We ran r2SCAN on Hf on Al's site in α-Al2O3 [R-3c] (net spin 0 μB at charge +1 and 1 μB at charge 0) (remark: such values missed their lab check) and found that its emission FWHM at 0 K for hole capture in charge state 0 is 0.69 eV. When the etch step (*O)2(*SiH)SiH + H(g) → (*O)(*SiH)SiH2 + *O• (H• breaking the Si-O back bond, from the Si side; O inserted in two of its back bonds) on H-terminated Si(100)-(2×1), one H per dimer atom (simulation cell with a 1.18 nm² cross-section parallel to the surface) is calculated with rev-vdW-DF2//r2SCAN+rVV10 (remark: not checked against measurements; other bonds change too), the ΔE_rxn (separated reactants → product) is -1.81 eV. We ran harmonic transition-state theory on r2SCAN+rVV10//rev-vdW-DF2 on SiH2I(ads) → SiHI(ads) + H(ads) on Si-terminated NbSi2(10-12) (remark: the same calculation in rev-vdW-DF2 missed its lab check on barriers; further bonds break past the saddle) and found that its base-10 logarithm of the per-site reverse rate constant in s⁻¹ at 300 °C and unit coverages is 9.4. When an O atom (bonded to 1 In, 1 Ga and 3 Zn; 3.32 Å from the defect) at an O vacancy holding one H (charge -1; as H on metal; the missing O was bonded to 1 Ga and 3 Zn; nearest metals Zn at 1.8 Å, Zn at 1.9 Å, Zn at 2.0 Å, Ga at 3.0 Å and In at 3.3 Å) in amorphous InGaZnO4 (a-InGaZnO4) is calculated with r2SCAN (remark: such values missed their lab check; a learned potential made the glass; it may ionize in a larger cell; metals trap two of the electrons, and in HSE06 such forms are almost never as stable as charge +1), the ¹⁷O quadrupolar coupling constant C_Q is 2.82 MHz and the EFG asymmetry parameter η is 0.77. We ran transition-state theory on r2SCAN+rVV10 on tricarbonyl(trimethylenemethane)ruthenium adsorbed on a full inhibitor layer of acetic acid (bound by AcOH + OH* → C2H3O2* + H2O; 4.1 per nm²), less one molecule per cell, on non-crystalline TiO2 with 4.1 surface OH groups per square nanometer (supercell area 1.46 nm², p_gas = 10 Pa) (remark: not checked against measurements; one patch of a glass that a learned potential made; with estimated vibrations) and found that its log10 of the fractional coverage of physisorbed or chemisorbed intact molecules in equilibrium with the gas at 250 °C, not counting reactions is -6.8. We ran RPBE//rev-vdW-DF2 on the reaction Ir(acac)(CO)2(g) + 3 O3(g) → Ir(s) + 7 CO(g) + 7/2 H2(g) + 3 O2(g) (acac: acetylacetonate) (remark: this method missed its lab check, putting depositions too far uphill) and found that its electronic contribution to the reaction energy is -2.87 eV, its Gibbs reaction energy at 200 °C, all gases at 1 bar each is -10.45 eV, its Gibbs reaction energy at 300 °C, all gases at 1 bar each is -11.81 eV and its Gibbs reaction energy at 400 °C, all gases at 1 bar each is -13.16 eV. We ran HSE06-D3(BJ)//r2SCAN+rVV10 on the reaction H* + H* → H2(g) (recombinative desorption) at neighbouring atoms of two dimers in one row (Si-H and Si-H) on otherwise clean Si0.25Ge0.75(001)(2×1) of an unrelaxed epilayer lattice-locked to silicon, −3.0% biaxial strain (cell cross-section 2.36 nm² parallel to the surface) (remark: r2SCAN+rVV10 missed its lab check on barriers; a state with two lone dangling bonds may have a lower, spin-polarized form; one random arrangement of the alloy) and found that its activation energy barrier (E_a) is 1.92 eV and its reverse barrier from the adsorbed products is 0.35 eV. When the reaction Rh(acac)(CO)2* + H* → Rh(CO)2* + Hacac* on Rh(211) (Hacac: acetylacetone (enol), acac: acetylacetonate) is calculated with r2SCAN+rVV10//rev-vdW-DF2 (remark: this method puts whole depositions too far uphill; the slab's lower magnetic state isn't used), the reaction energy for separately adsorbed reactants and products is 0.00 eV. We ran r2SCAN + T-matrix and Boltzmann transport on In_C in 4H-SiC (4H, hex. C site, net charge -1, 1E+20 defects/cc, 300 K, relaxation-time approx., excl. free-carrier scattering) (remark: this method missed its lab check on dopants that give free carriers; the defect's scattering is probably a little low) and found that its frequency up to which the spectral thermal conductivity integrates to 50% of κ_lat is 2.6 THz and its mean free path below which phonons carry 50% of the heat is 700 nm. When the aqueous cleavage of the Si-O bond of Si(CH2Cl)(OH)2-OSiH3 (a cluster model of a low-k film or a silane's monolayer) by HF (3 further explicit waters, etchant at 1 mol/L, associative path) is calculated with PBE0-D3(BJ)/SMD//B3LYP-D4 (remark: this method missed its lab check; in ωB97M-V/SMD it lies below a neighboring minimum, so is no barrier from that side), the relative Gibbs energy of TS2 (hydrogen transfer, 25 °C, separated reactants as zero) is 45.1 kJ/mol and the TS3 free energy vs. free reactants (Si-O bond rupture, 25 °C) is 46.7 kJ/mol. We ran ωB97M-V//ωB97X-D3(BJ) on the gas-phase protolysis Pt(CH3)3Cp + HCl → Pt(CH3)2CpCl + CH4 (remark: this method missed its lab check on transition metals' reaction enthalpies) and found that its molar reaction enthalpy Δ_rH at T = 298 K is -70.3 kJ/mol, its Δ_rG(100 °C, 1 bar) is -61.8 kJ/mol, its Δ_rG(200 °C, 1 bar) is -59.6 kJ/mol, its Δ_rG(300 °C, 1 bar) is -57.4 kJ/mol and its Δ_rG(400 °C, 1 bar) is -55.0 kJ/mol. We ran HSE06 ΔSCF on r2SCAN+rVV10 geometries on a C atom (in CH3; bonded to 3 H, and to Ga of the surface) of reacted GaMe3 (split into C2H6Ga (on As) and CH3 (on Ga)) on bare GaAs(110) (coverage 0.74 per nm²) (remark: its lab check passed, but had no case like this; other products may be lower) and found that its C 1s XPS peak position on a binding-energy scale zeroed at the adsorbate-free surface's vacuum level and calibrated with one measured line is 288.01 eV. We ran B2GP-PLYP-D3(BJ)//ωB97X-D3(BJ) on the gas-phase ion-pair formation e⁻ + PhPO3H2 → Ph⁺ + PO(OH)2⁻ + e⁻ (parent molecule: phenylphosphonic acid) (remark: not checked against measurements) and found that its reaction threshold energy from thermochemistry at 0 K is 10.21 eV. When an extra Mg atom in amorphous Al2SiO5 (charge +2, mean over cells) is calculated with HSE06 on r2SCAN geometries (remark: not checked against measurements; a learned potential made the glass; a lower path may be missing), the activation barrier for moving 10 Å from the ground-state site is 2.09 eV. When H in place of one W atom 2.2 Å below the W(110) surface (H sits at the side of the vacancy, whose formation is included) is calculated with rev-vdW-DF2, the perpendicular height of hydrogen measured from the outermost atoms of the clean surface is -0.95 angstrom, the H displacement from the ideal lattice site is 1.29 angstrom, the shortest H–W distance is 1.93 angstrom, the atoms-in-molecules (AIM) charge of hydrogen is -0.36 e and the largest atomic displacement in the host lattice is 0.11 angstrom. When interstitial hydrogen in amorphous indium gallium zinc oxide (In:Ga:Zn = 4:1:1) (mean over samples) is calculated with DD-PBE0 + transition-state theory with r2SCAN prefactors (remark: a learned potential made the glass; the activation energy is too high, to judge by measurements), the log10 of the effective defect diffusivity in cm²/s at 100 °C, Fermi level at the conduction band minimum, including trapping at charge -1 is -19.6, the log10 of the effective defect diffusivity in cm²/s at 200 °C, Fermi level at the conduction band minimum, including trapping at charge -1 is -15.8, the log10 of the effective defect diffusivity in cm²/s at 300 °C, Fermi level at the conduction band minimum, including trapping at charge -1 is -13.2 and the log10 of the effective defect diffusivity in cm²/s at 400 °C, Fermi level at the conduction band minimum, including trapping at charge -1 is -11.4. When the (H_i + H_i) complex in monoclinic ZrO2 (charge -1, spin 1/2, about C1 symmetry, nucleus: Zr with 7 O at 2.11 to 2.29 Å and 1 H at 2.40 Å, with the most spin) is calculated with DD-PBE0 on HSE06 geometries (remark: this charge is never the stable one), the net spin within the atom's Voronoi cell is 0.383 electrons. When a Si atom (bonded to 3 O at 1.67 to 1.70 Å and 1 Hf at 2.79 Å; 1.7 Å from the defect's centre; 0.6 Å into the amorphous SiO2 from the interface) at an O vacancy (charge 0; 0.5 Å into the monoclinic HfO2 from the interface) in a stack of monoclinic HfO2(001)/amorphous SiO2 stack is calculated with HSE06 ΔSCF (remark: atoms' shifts narrowly missed their lab check; one small model of the interface; the frozen core made Si's shifts 12% too large in test molecules), the Si 2p binding energy shift relative to the average inside the defect-free amorphous SiO2 is -1.95 eV. We ran B3LYP-D4/C-PCM on the second transition state in the aqueous cleavage of the Si-O bond of Si(OH)F2-OH by H3PO4 (3 further explicit waters, etchant at 1 mol/L, associative path; at this point: H transfer) and found that its length of the Si–O bond to the leaving group is 1.670 angstrom and its imag. freq. (abs. value) is 495 cm⁻¹. We ran binary-encounter-Bethe (BEB) theory on Hartree-Fock orbitals with an ωB97M-V threshold on gaseous Si(NHSiMe3) (name: (trimethylsilylamido)silicon) (remark: not checked against measurements) and found that its total electron-impact ionization cross section at 8 eV is 0.592 Å², its total electron-impact ionization cross section at 10 eV is 1.18 Å², its total electron-impact ionization cross section at 12 eV is 1.96 Å², its total electron-impact ionization cross section at 15 eV is 3.72 Å², its total electron-impact ionization cross section at 20 eV is 7.76 Å² and its total electron-impact ionization cross section at 30 eV is 13.2 Å². We ran LAK on r2SCAN geometries on an O atom (neighbours Ga at 1.86 Å (which has 4 O), Zn at 1.93 Å (4 O), Zn at 1.98 Å (4 O), Zn at 2.27 Å (4 O); 2.73 Å from the defect) at an O vacancy (charge 0; the missing O was bonded to 1 Ga and 2 Zn; nearest metals Ga at 1.5 Å, Zn at 1.6 Å, Zn at 1.7 Å, Zn at 3.2 Å and Ga at 3.3 Å) in a-InGaZnO (In:Ga:Zn = 1:1:2) (remark: such values missed their lab check; a learned potential made the glass) and found that its ¹⁷O quadrupolar coupling constant C_Q is -2.44 MHz and its EFG asymmetry parameter η is 0.28. We ran r2SCAN on P_i in 3C-GaP (charge -1, atom: P with 1 P at 2.12 Å and 2 Ga at 2.25 to 2.29 Å, part of the defect) and found that its net Bader charge on P in the ground state is -0.59 e and its Bader charge difference Δq of P (defective minus pristine crystal) is 0.21 e. We ran HSE06 on W_Ga-H complex near the a-HfO2/a-InGa3Zn2O8 interface (depth in a-InGa3Zn2O8 = 5.8 Å, relative to interface 1) (remark: one site in one model; includes a wider rearrangement of the stack; not checked against measurements) and found that its binding energy of H relative to a free H atom (positive if bound), charge state +3 before and after binding is 2.77 eV, its E_bind of H (isolated-atom reference, positive = stable against loss of the atom), E_F at the amorphous InGa3Zn2O8 VBM is 5.43 eV, its E_bind of H (isolated-atom reference, positive = stable against loss of the atom), E_F at mid-gap of amorphous InGa3Zn2O8 is 4.00 eV and its E_bind of H (isolated-atom reference, positive = stable against loss of the atom), E_F at the amorphous InGa3Zn2O8 CBM is 2.77 eV. When interstitial-type O defect in an electrode/dielectric/electrode stack of TaN(001) and amorphous HfO2 with 4.8 more O per square nanometre (located in the electrode at a distance of 3.2 Å from interface #1, areal concentration 8.0×10¹³ cm⁻²) is calculated with PBEsol (remark: one site in one model; includes a wider rearrangement of the stack; only its sign was checked against measurements), the electron Schottky barrier shift (positive if the effective work function rises) is 0.02 eV. We ran r2SCAN on gallium-doped SiGe (F-43m) with a dopant concentration of 8.7×10²⁰ atoms/cm³ (3.7% of the germanium replaced) (ordered alloy host, periodically repeated neutral impurities of -43m point symmetry, r2SCAN lattice of the dopant-free host) (remark: not checked against measurements) and found that its average bond length around Ga is 2.381 angstrom, its displacement of the Ga atom from its ideal lattice site is 0.00 angstrom and its average nearest-neighbor distance of the replaced atom in the undoped crystal is 2.402 angstrom. We ran r2SCAN on an O vacancy with added N near the interface of amorphous HfO2 on amorphous In2O3 (5.4 Å into the amorphous HfO2 from interface 1) (remark: one site in one model; one charge is only metastable; includes a wider rearrangement of the stack; the same calculation in HSE06 missed its lab check) and found that its +1/0 CTL referenced to the VBM of amorphous In2O3 is 1.55 eV. When the gas-phase ion-pair formation e⁻ + MgMe(OH) → Mg(OH)⁺ + CH3⁻ + e⁻ is calculated with B2GP-PLYP-D3(BJ)//ωB97X-D3(BJ) (remark: not checked against measurements), the reaction threshold energy from thermochemistry at 0 K is 10.16 eV. When the etch step (*O)2SiF2 + CF4(g) → (*O)SiF3 + *OCF3 (CF4 breaking the Si-O back bond; once the site has reacted with 1 HF) on low-cristobalite SiO2(101) carrying 4.9 single silanol (≡Si–OH) sites per nm² (computational cell spanning 1.63 nm² in the surface plane) is calculated with transition-state theory on RPBE//r2SCAN+rVV10 (remark: r2SCAN+rVV10 missed its lab check on barriers), the log10 of the elementary-step rate per free surface site in s⁻¹ from the gas at p = 1 Torr and T = 25 °C is -62.5, the log10 of the elementary-step rate per free surface site in s⁻¹ from the gas at p = 1 Torr and T = 250 °C is -35.1 and the log10 of the elementary-step rate per free surface site in s⁻¹ from the gas at p = 1 Torr and T = 600 °C is -20.3. We ran ωB97X-D3(BJ) on gaseous Zr(MeCp)Me⁺ (doublet, cation of: methyl(methylcyclopentadienyl)zirconium) and found that its shortest centre–ligand Zr–C bond distance is 2.149 angstrom, its longest Zr–C distance from the central atom to a ligand is 2.450 angstrom and its C-Zr-MeCp angle is 110 degrees. We ran r2SCAN on Al_C in C1 N1 Ti2 [I41/amd] (chemically ordered alloy) and found that its QTAIM atomic charge q(Al) is -0.04 e, its Al magnetic moment is 0.0 Bohr magnetons, its relaxation volume is 11.8 Å^3 and its minimum Al-Ti distance is 2.33 angstrom. When gaseous Ru(allyl)(CO)2 (name: (allyl)dicarbonylruthenium) is calculated with binary-encounter-Bethe (BEB) theory on Hartree-Fock orbitals with an ωB97M-V threshold (remark: not checked against measurements; Hartree-Fock's electronic state may differ from DFT's), the ⟨σ_ion v⟩ for Maxwellian electrons at kT_e = 2 eV is 5.9e-16 m³/s, the ⟨σ_ion v⟩ for Maxwellian electrons at kT_e = 3 eV is 4e-15 m³/s, the ⟨σ_ion v⟩ for Maxwellian electrons at kT_e = 5 eV is 2.3e-14 m³/s and the ⟨σ_ion v⟩ for Maxwellian electrons at kT_e = 10 eV is 1.2e-13 m³/s. We ran r2SCAN-D4//ωB97X-D3(BJ) on the gas-phase dissociative electron attachment e⁻ + CoF(NH2) → Co(NH2) + F⁻ (remark: not checked against measurements; an electronic state is unsure) and found that its reaction threshold energy from thermochemistry at 0 K is 2.22 eV.